First-principles data

crystal, space group, system, theory, calculated largest eigenvalue gap in the neighborhood of the Fermi level [eV], calculated energy of the lowest unoccupied state relative to the highest occupied state [eV]
Zn5MgO6, #156, -, r²SCAN, 1.421, 1.421
GeSiO4, #14, "neutral O-site vacancy (next to 1 Ge and 2 Si), supercell size: 36 atoms", HSE, 3.764, 3.764